First-principles data

bare Mo(110), reaction Mo(CO)6 → Mo(CO)5* + CO* at a full inhibitor layer of HCOOH (bound by HCOOH → CHO2* + ½ H2; 7.2 per nm²), less one molecule per cell,, 1.54 nm² cell | r2SCAN+rVV10 (remark: the inhibitors move aside, over an unknown barrier) | TS Mo···C distance, shorter reacting contact: 2.21 Å | longer reacting Mo–C bond distance at the saddle point: 3.19 Å